Computed values

| Formula | Symmetry | Theory | Remark | Result |
|---|---|---|---|---|
| YbP5O14 | C2/c | DFT (r2SCAN) | - | ⟨V_Bader⟩(Yb) 11.7 Å3; ⟨V_Bader⟩(P) 2.9 Å3; ⟨V_Bader⟩(O) 16.0 Å3 |
| CrRu | Cmmm | DFT (r2SCAN) | - | elastic tensor component C44 150 GPa; elastic tensor component C55 116 GPa; elastic tensor component C66 101 GPa |
| ordered Hf0.2Ti0.8Fe | P4/mmm | DFT (r2SCAN) | - | imaginary part of the interband dielectric function at 3 eV 32; imaginary part of the interband dielectric function at 5 eV 10 |
| PrRbS2 | R-3m | hybrid DFT (HSE06) | 4f levels left out | calculated Eg 3.1 eV |
| Pt5Ta | Cmmm | DFT (r2SCAN) | - | V/N 16 A^3/atom |
| W2MoSe4S2 | P3m1 | r2SCAN+rVV10 | - | S 3p orbital occupancy per atom 4.3; band center ε_3p − E_VBM of occupied S states -4.29 eV |
| Rh6HoGe4 | P-6m2 | DFT (r2SCAN) | - | Ge 4p orbital occupancy per atom 2.7; centroid of the occupied Ge 4p PDOS (EF = 0) -4.14 eV |
| Pa2ZnAcN5 | I4/mcm | DFT (r2SCAN) | - | conduction-band density-of-states effective mass 1.1 m₀; Nc at room temperature 3.1e+19 cm⁻³; E_CB2 − E_CB1 0.70 eV; mh* 0.73 m₀; m*_DOS,h 1.2 m₀; 300 K effective density of valence-band states NV 3.2e+19 cm⁻³ |
| UY2NaS6 | R3 | r2SCAN+rVV10 | - | formation energy -2.0 eV atom⁻¹ |
| Ac2MnScS6 | P21/c | DFT (r2SCAN) | - | Mn–S nearest-neighbor distance 2.36 Å; Sc–S nearest-neighbor distance 2.51 Å; Ac–S nearest-neighbor distance 3.01 Å |
| CoNiCuO4 | C2/m | r2SCAN+U | - | ⟨V_Bader⟩(Cu) 10.8 Å3; ⟨V_Bader⟩(Ni) 7.5 Å3; ⟨V_Bader⟩(Co) 7.1 Å3; ⟨V_Bader⟩(O) 10.4 Å3 |
| Rb2PtI6O18 | R-3 | DFT (r2SCAN) | - | energy above hull (E_hull) 0.0 meV/atom; cohesive energy 3.03 eV atom⁻¹; mass density 5.42 g/cm^3; ΔHf (incl. SOC) -0.584 eV atom⁻¹ |